Ta at the Σ11 STGB (boundary plane (332), tilt axis [1-10]) in fcc Cu (Cu-site substitution, solute areal density 0.83 nm⁻²) was studied in LAK + Landauer transport (remark: the same calculation in r2SCAN missed its lab check on pure metals' clean boundaries; may not be converged), where its ΔγGB (specific resistance change from the clean GB) equals 0.149 fΩ m², its AR equals 0.336 fΩ m², its average probability of electron reflection equals 27.3 % and its Landauer conductance divided by cross-sectional area equals 0.8138 ×10¹⁵ S/m².